Computed values

formula & space group & theory & result \\
\hline
SrRh$_{2}$Si$_{2}$ (strontium rhodium silicide) & No. 139 & r²SCAN & Drude plasma energy ħΩ_p 4.33 eV; root-mean-square Fermi velocity 7.01 ×10⁵ m/s; resistivity–mean free path product (ρλ) 19.2 ×10⁻¹⁶ Ω m²; minimum plasma frequency 3.88 eV; plasma frequency along the direction where it is highest 5.11 eV; ρλ product along the best axis 16.1 ×10⁻¹⁶ Ω m² \\
Pd$_{2}$Ag$_{3}$Au$_{6}$ intermetallic & No. 12 & r²SCAN & interband contribution to ε$_{2}$ at 3 eV 8.6; interband contribution to ε$_{2}$ at 5 eV 4.8 \\
Sn$_{2}$S$_{3}$ (tin sulfide) & No. 11 & r2SCAN+rVV10 & Sn 5s orbital occupancy per atom 1.5; centroid of the occupied Sn 5s PDOS (E$_{VBM}$ = 0) -6.58 eV; Sn 5p orbital occupancy per atom 1.8; S 3p orbital occupancy per atom 4.6; centroid of the occupied S 3p PDOS (E$_{VBM}$ = 0) -3.01 eV \\
Au$_{4}$In$_{3}$Sb$_{3}$ (gold indium antimonide) & No. 156 & r²SCAN & partial DOS of Au 5d states at E$_{F}$ per eV and Au atom 0.096; partial DOS of In 5s states at E$_{F}$ per eV and In atom 0.13; partial DOS of In 5p states at E$_{F}$ per eV and In atom 0.22; partial DOS of Sb 5s states at E$_{F}$ per eV and Sb atom 0.046; partial DOS of Sb 5p states at E$_{F}$ per eV and Sb atom 0.45 \\